With r2SCAN, we obtain for N migration by the interstitial mechanism in V2AlC in P63/mmc (at the highest saddle for diffusion in three dimensions, N next to 6 V, host C displaced off the lattice sites) a N vibrational energy ħω (lowest of three modes, frozen host lattice) of 68 meV, a second-lowest of the three local vibrational mode energies of N (host atoms fixed) of 74 meV and a highest N vibrational frequency ħω in the rigid-lattice approximation of 82 meV.